DFT results

Calculations on S on Si's site with added H near the interface of SiO2 on Si0.75Ge0.25(001) strained to Si (located in Si0.75Ge0.25, interface 1 at a distance of 3.9 Å) with r²SCAN (remark: one site in one model; this method missed its lab check) yield a Si-H bond length, charge state +1 of 1.474 Å, a harmonic Si-H bond-stretching frequency, q = +1 of 2264 cm^-1, an anharmonic silicon-hydrogen stretching wavenumber, charge +1 of 2194 cm^-1, a harmonic Si–D stretching frequency, charge state +1 of 1629 cm^-1 and an anharmonic Si-deuterium stretching vibrational frequency in the +1 charge state of 1593 cm^-1.